Calculations on Ga₄SeS₃Te₂ [Cm] with HSE06 yield an energy of mixing from Ga2Se2Te and Ga2S2Te in the I41md structure of 0.732 meV/atom.